Q: What does PBE give for the (111) surface of CuRu3 [Pm-3m] (4.3 Å film)?
A: The density of states within about 0.2 eV of the Fermi level is 1.272 states/eV per atom, the spin polarisation near the Fermi level is 27.52 % and the largest spin moment on one atom is 0.362 μB.

Q: What does PBE+D3(BJ) give for BVCGe [R3m, #160]?
A: The density of states within about 0.2 eV of the Fermi level is 0.585 states/eV per atom and the mean Fermi velocity is 2.461 10⁵ m/s.

Q: What does PBE give for MoP2 [Cmc21]?
A: The density of states within about 0.2 eV of the Fermi level is 0.162 states/eV per atom.

Task: estimate the PBE result for a (001) surface slab of VTa2C3 (film thickness ~14 Å, {110}-oriented with respect to the parent cubic axes).
Answer: density of states within about 0.2 eV of the Fermi level 0.593 states/eV per atom

Task: estimate the PBEsol result for the (110) surface plane of Co (cobalt) [Fm-3m, #225] (slab thickness = 9.8 Å) (remark: doubtful).
Answer: density of states within about 0.2 eV of the Fermi level 2.614 states/eV per atom

Task: estimate the optB86b-vdW result for a (11-20)-oriented ordered SnSi1.5Ge1.5C surface [R3m, #160] (slab thickness = 7.4 Å).
Answer: density of states within about 0.2 eV of the Fermi level 0.299 states/eV per atom

Task: estimate the PBE+D3(BJ) result for a 2D sheet of MoTaSe4 [Pmmn, #59] (2-layer-thick film).
Answer: density of states within about 0.2 eV of the Fermi level 0.590 states/eV per atom

Task: estimate the LDA result for a 2D sheet of MoBiN3 [P4mm, #99] (1-layer).
Answer: density of states within about 0.2 eV of the Fermi level 0.093 states/eV per atom

Task: estimate the PBEsol result for a (100)-oriented Cu3Se2 surface [P-421m, #113] (slab thickness = 6.2 Å).
Answer: density of states within about 0.2 eV of the Fermi level 0.713 states/eV per atom

Q: What does PBEsol give for IrCoNiSi6 [I4mm]?
A: The density of states within about 0.2 eV of the Fermi level is 0.284 states/eV per atom.

Q: What does PBEsol give for rock-salt HfN [Fm-3m]?
A: The density of states within about 0.2 eV of the Fermi level is 0.311 states/eV per atom and the mean Fermi velocity is 10.77 10⁵ m/s.

Q: What does PBEsol give for In2NAs [P3m1]?
A: The density of states within about 0.2 eV of the Fermi level is 0.197 states/eV per atom.

Q: What does r2SCAN give for a (010)-oriented Ti2CN surface [C2/m, #12] (slab thickness = 7.5 Å)?
A: The density of states within about 0.2 eV of the Fermi level is 0.349 states/eV per atom.

Task: estimate the RPBE result for the (11-20) surface of LiIr [P-6m2] (5.3 Å film).
Answer: density of states within about 0.2 eV of the Fermi level 0.739 states/eV per atom

Task: estimate the LDA result for a (100)-oriented ordered PtGe0.5Si0.5 surface [Pmma, #51] (slab thickness = 7.3 Å).
Answer: density of states within about 0.2 eV of the Fermi level 0.273 states/eV per atom

Q: What does r2SCAN give for a (100)-oriented NbTiO4 surface [I-4m2, #119] (slab thickness = 5.9 Å)?
A: The density of states within about 0.2 eV of the Fermi level is 0.192 states/eV per atom, the spin polarisation near the Fermi level is 17.48 % and the largest spin moment on one atom is 0.210 μB.

Task: estimate the PBE+D3(BJ) result for 1T-Nb2CS2 [P-3m1, #164].
Answer: density of states within about 0.2 eV of the Fermi level 0.262 states/eV per atom

Task: estimate the PBE result for a (100)-oriented AgPd3 surface [I4/mmm, #139] (slab thickness = 7.8 Å) (remark: doubtful).
Answer: density of states within about 0.2 eV of the Fermi level 1.196 states/eV per atom

Q: What does PBEsol give for a (110)-oriented Co4Rh surface [I4/m, #87] (slab thickness = 11.9 Å) (remark: doubtful)?
A: The density of states within about 0.2 eV of the Fermi level is 1.338 states/eV per atom.

Task: estimate the rev-vdW-DF2 result for the (11-20) surface of Si3C2Sn [P3m1] (3.5 Å film).
Answer: density of states within about 0.2 eV of the Fermi level 0.399 states/eV per atom

Task: estimate the PBEsol result for a (110)-oriented Cr2Nb2CN surface [P4mm, #99] (slab thickness = 6.4 Å) (remark: doubtful).
Answer: density of states within about 0.2 eV of the Fermi level 0.631 states/eV per atom

Q: What does PBE give for a (100)-oriented NiPtGe surface [I-4m2, #119] (slab thickness = 7.7 Å)?
A: The density of states within about 0.2 eV of the Fermi level is 0.731 states/eV per atom.

Task: estimate the PBE+D3(BJ) result for a sheet of 3R-NbS2 [R3m] (2 layers).
Answer: density of states within about 0.2 eV of the Fermi level 0.848 states/eV per atom

Q: What does PBE give for a (100)-oriented SnCuAg2 surface [P21/m, #11] (slab thickness = 9.8 Å)?
A: The density of states within about 0.2 eV of the Fermi level is 0.261 states/eV per atom.

Q: What does AM05 give for In8CuAu [C222, #21]?
A: The density of states within about 0.2 eV of the Fermi level is 0.386 states/eV per atom.

Task: estimate the r2SCAN result for the (110) surface of TaNbC2 [P4/mmm] (8.9 Å film) (remark: doubtful).
Answer: density of states within about 0.2 eV of the Fermi level 0.393 states/eV per atom

Q: What does PBEsol give for a (100)-oriented CuNi surface [C2/m, #12] (slab thickness = 13.6 Å)?
A: The density of states within about 0.2 eV of the Fermi level is 1.058 states/eV per atom, the spin polarisation near the Fermi level is -51.48 % and the largest spin moment on one atom is 0.482 μB.

Task: estimate the r2SCAN result for the (100) surface of Pd2GeSi [Pmn21] (8.7 Å film).
Answer: density of states within about 0.2 eV of the Fermi level 0.392 states/eV per atom

Task: estimate the PBE result for the (010) surface of TiNbGe2 [Cmmm] (7.0 Å film).
Answer: density of states within about 0.2 eV of the Fermi level 0.763 states/eV per atom

Task: estimate the PBEsol result for the (001) surface of CoPt [Pmma] (9.1 Å film).
Answer: density of states within about 0.2 eV of the Fermi level 1.246 states/eV per atom, spin polarisation near the Fermi level -67.12 % and largest spin moment on one atom 1.967 μB

Q: What does WC give for a (0001) surface slab of Sb (antimony) (≈11 Å thick, Sb → Sn substitution at the outermost Sb sites)?
A: The density of states within about 0.2 eV of the Fermi level is 0.584 states/eV per atom.

Task: estimate the LDA result for the (11-20) surface plane of CrP (chromium phosphide) [P63/mmc, #194] (slab thickness = 7.6 Å) (remark: doubtful).
Answer: density of states within about 0.2 eV of the Fermi level 0.839 states/eV per atom